DFT results

Experimentally, Ni3S4 (Fd-3m) has a formation enthalpy of -301.2 kJ/mol (298 K). When cubic trinickel tetrasulfide (Ni3S4) [Fd-3m] is calculated with MACE-MPA-0 (a learned potential that was trained on PBE), at its own relaxed structure and not DFT's, the heat of formation is -0.37 eV/atom. When zircon-type terbium orthovanadate is calculated with B3LYP, the heat of formation is -3.35 eV/atom. When Ca2CuO3 [Immm] is calculated with revTPSS, the heat of formation is -2.21 eV/atom. When tetragonal Cs2Ag2TiS4 [P4_2/mcm] is calculated with revTPSS, the heat of formation is -1.01 eV/atom.